Simulation summary

| Compound | Space group | Case | Method | Result | observed |
|---|---|---|---|---|---|
| HfFeGe | P-62m | - | DFT (r2SCAN) | mass per unit volume 10.93 g/cm³; energy above the convex hull of competing phases 20 meV/atom; crystal binding energy relative to isolated atoms 5.54 eV per atom; density of states at the Fermi energy 0.43 per eV per atom | - |
| KCu4S3 | P4/mmm | (001) surface | DFT (r2SCAN) | surface formation energy 0.37 J/m2 | - |
| PbMn2F6 | P-31m | - | hybrid DFT (HSE06) | theoretical minimum direct energy gap 4.72 eV | - |
| Cu2CdGeTeSe3 | Cm | - | r2SCAN+rVV10 | E_form -0.34 eV per atom | - |
| ScTe | P63/mmc | - | DFT (r2SCAN) | E_form -1.32 eV per atom | - |
| LiMgSbO4 (110) surface | Imma | - | r2SCAN+rVV10 | surface formation energy 1.23 J/m2 | - |
| Hf4C3O | Cmmm | - | DFT (r2SCAN) | E_form -1.54 eV per atom | - |
| Fe2GaSi | Fm-3m | - | DFT (r2SCAN) | compression modulus 120 GPa | - |
| Ta3WMo | C2/m | - | DFT (r2SCAN) | theoretical energy gap 0.00 eV | - |
| LaBi | Fm-3m | - | DFT (r2SCAN) | E_form -1.31 eV per atom | formation enthalpy -1.15 eV/atom (NaCl type) |
| wurtzite InP | - | - | DFT (r2SCAN) | net magnetic moment μ 0.00 Bohr magnetons per atom | - |
| TaVO4 | I41md | - | hybrid DFT (HSE06) | net magnetic moment μ 0.33 Bohr magnetons per atom | - |